First-principles data

formula; symmetry; case; theory; remark; result; experiment
ZnO; -; slab model of the (101̄0) surface, approximately 11 Å thick, with Ni on the outermost Zn sites; PBE; -; electron affinity 5.4 eV; -
hexagonal Na3P; P63/mmc; (0001) surface, 8.8 Å film; PBE+D3(BJ); doubtful: it includes the strain energy of another functional's geometry; surface energy 0.5 J/m2; -
PdCu5; C2/m; -; PBEsol; -; density of states within about 0.2 eV of the Fermi level 0.310 states/eV per atom; -
Hg2Mg3Zn3S4Se4; P1; -; PBE; -; formation energy -0.8 eV/atom; -
Na₂HgO₂; -; slab model of the (110) surface, approximately 7 Å thick, with Pb on the outermost Hg sites; PBE+D3(BJ); -; calculated band gap 1.4 eV; -
LuInAsCl; -; neutral In-on-Lu antisite in a sheet, 36-atom cell; PBEsol; -; "calculated widest gap near the Fermi level 0.300 eV; calculated gap between filled and empty levels 0.251 eV"; -
tetragonal Sn₂GeC; P4̄m2, #115; -; PBE; -; "density 5.948 g/cm³; mean distance to the nearest neighbour 2.381 Å; mean distance from Ge to its 4 nearest neighbours 2.596 Å; mean distance from C to its 4 nearest neighbours 2.309 Å"; -
zinc-blende GaSb; -; (110) facet, 4.3-Å-thick slab; PBEsol; -; electron affinity 3.9 eV; electron affinity 4.06 eV (single crystal, (110) face, photoelectric threshold minus gap)
orthorhombic ZnCd₃SSeTe₂; Pmm2, #25; -; MACE-MPA-0 (machine-learned potential); -; formation energy -0.5 eV/atom; -
trigonal Zn₃SSe₂; P3m1, #156; neutral interstitial S, 24 atoms/cell; HSE06@PBE; -; "calculated widest gap near the Fermi level 2.028 eV; calculated gap between filled and empty levels 2.028 eV"; -
MgZnO₂; -; slab model of the (001) surface, approximately 11 Å thick; PBEsol; -; electron affinity 3.1 eV; -
trigonal SrAl₂Si₂; P3̄m1, #164; Y on the Sr site, sublattice concentration 1/6; PBE; -; substitution energy -0.3 eV; -